Simulation summary

The (110) face of Mg<sub>3</sub>AuZn<sub>2</sub> (space group P4/mmm) (7.0-Å-thick slab) was studied in HSE06 hybrid DFT (remark: doubtful: the cells may differ in a second way, such as a distortion that only some of them made, so their differences needn't come from the stated change), where its vacuum work function equals 4.08 eV.